## orthorhombic ordered CoAs0.25Sb0.75 (space group Pmm2, No. 25), P_As defect, site fraction 1/4
DFT-HSE06 results
remark: doubtful: it includes the strain energy of another functional's geometry
substitution energy E_sub: -0.1 eV

## monoclinic Cu2HgSiS2Se2 (space group C2, No. 5), B_Si defect, site fraction 1/4
DFT-HSE06 results
substitution energy E_sub: 1.8 eV

## tetradymite (Bi2Te2S) (space group R-3m), Br substituting for Te, 1 in 14
r2SCAN+D3(BJ) results
substitution energy E_sub: -0.2 eV

## monoclinic LaAg8Cu4 (space group C2/m, No. 12), Pt_Ag defect (14-fold site), site fraction 1/16
DFT-PBEsol results
substitution energy E_sub: -0.6 eV